A neutral Sc-on-In antisite (10-fold site) in hexagonal Sc3Co2In4 [P-6] (27-atom supercell) was studied in BEEF-vdW, where its N(E) within ~0.4 eV of EF equals 0.644 states/eV per atom, its spin polarisation of the electronic states near the Fermi level equals -9.90 %, its net spin magnetisation per cell equals 0.940 μ_B and its maximum local spin moment equals 0.574 μ_B. A neutral Ge-on-Te antisite in cubic PdGeTe [P2_13] (24-atom host supercell, chemical potentials taken from the elemental phases) was studied in PBEsol, where its E_form equals 0.80 eV. the (110) tetragonal IrCo2Al surface [P4/mmm] (slab thickness = 3.7 Å) was studied in HSE06 (remark: doubtful: it includes the strain energy of another functional's geometry), where its E_surf equals 0.79 J/m². A Si substitutional on Al in orthorhombic Mo5RuAgAl [Pmm2] (site fraction 1/4) was studied in r²SCAN, where its N(E) within ~0.4 eV of EF equals 0.584 states/eV per atom. the (100) monoclinic Ca2AlF8 surface [C2/m] (slab thickness = 13.1 Å) was studied in WC (remark: doubtful: it includes the strain energy of another functional's geometry), where its E_surf equals 0.56 J/m². Within PET-OMat-S (machine-learned potential), orthorhombic Mg5LaY2 [Fmmm] is found to have a mean atomic volume of 27.0 Å^3/atom. Within PBEsol+DMFT, orthorhombic Ru2Co2NiAl5 [Amm2] is found to have a maximum PM-phase persistent d-shell moment of 0.175 μ_B, a maximum instantaneous local moment of a d shell of 1.347 μ_B and a QP mass enhancement of 1.318. the (010) monoclinic CuBiO2 surface [C2/m] (slab thickness = 7.2 Å) was studied in r²SCAN, where its ionization potential (IP) equals 4.55 eV. Within AM05, orthorhombic WPt3 [Pmmn] (remark: doubtful: it includes the strain energy of another functional's geometry) is found to have an E_form of -0.30 eV/atom. A 2D slab of In3GaTe2Se2 was studied in PBEsol (remark: doubtful), where its electron affinity (EA) equals 4.39 eV. Within r²SCAN, a Hg substitutional on Al (next to 5 Al and 6 Cu) in η2-AlCu (site fraction 1/15) is found to have a lattice parameter along the a axis of 12.05 Å, a b-axis length of 4.076 Å, a c of 6.909 Å, a mean dopant-site bond length (CN = 11) of 2.794 Å and a relative change in mean atomic volume of 1.479 %. A Cl substitutional on S in hexagonal CsYbS2 [P6_3/mmc] (site fraction 1/16) was studied in HSEsol, where its N(E) within ~0.4 eV of EF equals 0.605 states/eV per atom. Within DD-PBE0, orthorhombic In3Ga2Al3As8 [P222] is found to have a calculated widest DOS gap near the Fermi level EF of 1.081 eV and a calculated E_LUMO − E_HOMO of 1.081 eV. Within MACE-MPA-0 (machine-learned potential), monoclinic BaTa2O6 [C2/m] is found to have an E_form of -3.15 eV/atom. A Co substitutional on Fe in hexagonal FePd3 [P6_3/mmc] (site fraction 1/6) was studied in AM05, where its N(E) within ~0.4 eV of EF equals 0.986 states/eV per atom, its spin polarisation of the electronic states near the Fermi level equals -47.89 %, its net spin magnetisation per cell equals 23.81 μ_B and its maximum local spin moment equals 3.213 μ_B. In2Ga2STe5 [Cm] was studied in PET-OMat-S (machine-learned potential), where its K0 equals 18 GPa.